First-principles data

Calculations on the SiFI3 adsorbate on the Si termination of HfSi(210) (axis convention b < c < a) with rev-vdW-DF2 (remark: an adsorbate has partly split; some starts fell apart, so it may be short-lived) yield a d_min(Si_ads-Si_surf) of 2.78 Å, a smallest bond length between I of the adsorbate and Hf of the surface of 2.84 Å, a fluorine–silicon bond length in the adsorbate of 1.63 Å and a longest intra-adsorbate Si-I bond length of 3.04 Å.